First-principles data

GGA-PBE run on PbBi (space group Fm-3m, #225) (remark: without LO-TO splitting) finished: highest Γ-point phonon frequency = 63 cm^-1
PET-OMAD-S (machine-learned potential) run on In4Ga2AsSb5 (space group P3m1, #156) (remark: without LO-TO splitting) finished: highest Γ-point phonon frequency = 229 cm^-1
MACE-MPA-0 (machine-learned potential) run on AgCuIn (space group Imma) (remark: without LO-TO splitting) finished: highest Γ-point phonon frequency = 229 cm^-1
GGA-PBE run on W4Ag (space group I4/mmm) (remark: without LO-TO splitting) finished: highest Γ-point phonon frequency = 211 cm^-1
LDA run on ordered Ba0.5Ca0.5TiO3 (space group Fm-3m, #225), keeping the BaSrTi2O6 lattice (remark: without LO-TO splitting) finished: highest Γ-point phonon frequency = 806 cm^-1
SevenNet-0+D3(BJ) (machine-learned potential) run on CdI2-type SnSe2 (remark: without LO-TO splitting) finished: highest Γ-point phonon frequency = 196 cm^-1
PET-OMat-S (machine-learned potential) run on ZrPtS4, 2D form (remark: without LO-TO splitting) finished: highest Γ-point phonon frequency = 325 cm^-1
LDA run on CuAlSiSe4 (space group I-4, #82) (remark: without LO-TO splitting) finished: highest Γ-point phonon frequency = 421 cm^-1